Simulation summary

Compound; Symmetry; Functional; Remark; Mixing energy relative to La and Li in the Fm-3m structure [meV atom⁻¹]
LiLa; P4/mmm; PBE; doubtful: the cell and its end members may not have kept one structure; 131.8
LiLa3; Pm-3m; PBEsol; doubtful: the cell and its end members may not have kept one structure; 143.1